Calculated properties

When magnesium aluminum selenide (MgAl2Se4) (I-4, #82) is calculated with LDA (remark: doubtful), the direction-averaged hole mass mh (harmonic mean) is 0.473 m₀. We ran r2SCAN on Sr4Sb3AsH4 (Cm, #8) and found that its direction-averaged hole mass mh (harmonic mean) is 0.264 m₀, its ω_max(Γ) of the simulation cell is 1975 cm^-1 and its formation energy referenced to the P21/m phases of SrAsH and SrSbH is 10.35 meV/atom. When Na2SrSbF (P4/mmm) is calculated with LDA, the direction-averaged hole mass mh (harmonic mean) is 0.244 m₀, the Voigt–Reuss–Hill shear modulus is 30.85 GPa, the aggregate Young's modulus Y (VRH) is 74.35 GPa, the C11 is 85.48 GPa and the C12 is 25.70 GPa. When AlGeO3 (P-31m, #162) is calculated with LDA, the direction-averaged hole mass mh (harmonic mean) is 0.704 m₀. We ran PBEsol on CsAcSSe (R3m) (remark: doubtful) and found that its direction-averaged hole mass mh (harmonic mean) is 0.882 m₀. We ran r2SCAN on lanthanum palladium antimonide (LaPdSb) (F-43m, #216) and found that its direction-averaged hole mass mh (harmonic mean) is 0.175 m₀. We ran r²SCAN+D3(BJ) on In2Ga2Se2STe (Cm, #8) and found that its direction-averaged hole mass mh (harmonic mean) is 0.311 m₀, its ω_max(Γ) of the simulation cell is 298.6 cm^-1 and its formation energy referenced to the Cm phases of In2Ga2Se3Te and In2Ga2S3Te is 10.33 meV/atom. We ran r²SCAN+SOC on Ba3SrZn2P2Sb2 (Pm) and found that its direction-averaged hole mass mh (harmonic mean) is 0.226 m₀. We ran r2SCAN on Cd3PCl3 (Pm) and found that its direction-averaged hole mass mh (harmonic mean) is 0.383 m₀. When Sc2InYN4 (R3m) is calculated with r2SCAN (remark: doubtful), the direction-averaged hole mass mh (harmonic mean) is 0.425 m₀. We ran PBEsol on CsSbS2 (R-3m, #166) and found that its direction-averaged hole mass mh (harmonic mean) is 0.610 m₀, its Voigt–Reuss–Hill shear modulus is 24.09 GPa, its aggregate Young's modulus Y (VRH) is 60.83 GPa, its C11 is 73.77 GPa and its C12 is 19.67 GPa. When calcium zinc oxide (CaZn3O4) (R-3m, #166) is calculated with HLE16 (remark: doubtful), the direction-averaged hole mass mh (harmonic mean) is 1.352 m₀.